## neutral Ni atom interacting with a neutral Kr atom in vacuum, lowest-energy electronic solution found, vs. two non-interacting atoms
scalar-relativistic PBE0 results
remark: not checked against measurements
interatomic potential energy U(r) at r = 0.6 Å: 902.4 eV
interatomic potential energy U(r) at r = 0.7 Å: 528.0 eV
interatomic potential energy U(r) at r = 0.8 Å: 299.1 eV
interatomic potential energy U(r) at r = 0.9 Å: 173.3 eV
interatomic potential energy U(r) at r = 1 Å: 104.4 eV
interatomic potential energy U(r) at r = 1.1 Å: 64.81 eV

## neutral Ni atom interacting with a neutral As atom in vacuum, lowest-energy electronic solution found, vs. two non-interacting atoms
scalar-relativistic r²SCAN results
remark: not checked against measurements
interatomic potential energy U(r) at r = 1.2 Å: 33.88 eV
interatomic potential energy U(r) at r = 1.3 Å: 19.97 eV
interatomic potential energy U(r) at r = 1.4 Å: 11.24 eV
interatomic potential energy U(r) at r = 1.5 Å: 5.628 eV
interatomic potential energy U(r) at r = 1.6 Å: 2.136 eV
interatomic potential energy U(r) at r = 1.8 Å: -1.199 eV

## an isolated pair of neutral Rb and Hf atoms, lowest electronic state found, relative to the separate atoms
scalar-relativistic LDA results
remark: not checked against measurements; lacks spin-orbit coupling, which matters here
interatomic potential energy U(r) at r = 1.1 Å: 141.7 eV
interatomic potential energy U(r) at r = 1.2 Å: 93.46 eV
interatomic potential energy U(r) at r = 1.3 Å: 62.69 eV
interatomic potential energy U(r) at r = 1.4 Å: 42.30 eV
interatomic potential energy U(r) at r = 1.5 Å: 28.78 eV
interatomic potential energy U(r) at r = 1.6 Å: 19.55 eV

## neutral Ar atom interacting with a neutral Zn atom in vacuum, lowest-energy electronic solution found, vs. two non-interacting atoms
scalar-relativistic MP2 results
remark: not checked against measurements
interatomic potential energy U(r) at r = 1.1 Å: 54.12 eV
interatomic potential energy U(r) at r = 1.2 Å: 36.34 eV
interatomic potential energy U(r) at r = 1.3 Å: 24.48 eV
interatomic potential energy U(r) at r = 1.4 Å: 16.63 eV
interatomic potential energy U(r) at r = 1.5 Å: 11.46 eV
interatomic potential energy U(r) at r = 1.6 Å: 8.037 eV

## neutral Tc atom interacting with a neutral Au atom in vacuum, lowest-energy electronic solution found, vs. two non-interacting atoms
scalar-relativistic LDA results
remark: not checked against measurements
interatomic potential energy U(r) at r = 0.9 Å: 420.3 eV
interatomic potential energy U(r) at r = 1 Å: 255.4 eV
interatomic potential energy U(r) at r = 1.1 Å: 157.7 eV
interatomic potential energy U(r) at r = 1.2 Å: 98.38 eV
interatomic potential energy U(r) at r = 1.3 Å: 61.54 eV
interatomic potential energy U(r) at r = 1.4 Å: 38.46 eV

## neutral Ba atom interacting with a neutral Tl atom in vacuum, lowest-energy electronic solution found, vs. two non-interacting atoms
scalar-relativistic MP2 results
remark: not checked against measurements
interatomic potential energy U(r) at r = 1 Å: 383.1 eV
interatomic potential energy U(r) at r = 1.1 Å: 247.7 eV

## an isolated pair of neutral Sr and In atoms, lowest electronic state found, relative to the separate atoms
scalar-relativistic LDA results
remark: not checked against measurements
interatomic potential energy U(r) at r = 0.7 Å: 934.1 eV
interatomic potential energy U(r) at r = 0.8 Å: 563.3 eV
interatomic potential energy U(r) at r = 0.9 Å: 345.1 eV
interatomic potential energy U(r) at r = 1 Å: 219.2 eV
interatomic potential energy U(r) at r = 1.1 Å: 144.1 eV
interatomic potential energy U(r) at r = 1.2 Å: 97.14 eV

## neutral Cd atom interacting with a neutral In atom in vacuum, lowest-energy electronic solution found, vs. two non-interacting atoms
scalar-relativistic Hartree-Fock results
remark: not checked against measurements
interatomic potential energy U(r) at r = 0.8 Å: 667.5 eV
interatomic potential energy U(r) at r = 0.9 Å: 422.5 eV
interatomic potential energy U(r) at r = 1 Å: 275.2 eV
interatomic potential energy U(r) at r = 1.1 Å: 183.4 eV
interatomic potential energy U(r) at r = 1.2 Å: 120.2 eV
interatomic potential energy U(r) at r = 1.3 Å: 78.03 eV